DFT results

At the LAK level, Na2HgSiO4 (space group C2221) shows a computed band gap of 2.01 eV. According to GW (G₀W₀@PBE), alpha-lithia (+1.2% biaxial strain in the (001) plane) has a computed band gap of 7.18 eV. As measured, unstrained Li2O (Fm-3m) has a band gap of 8.0 eV (single crystal).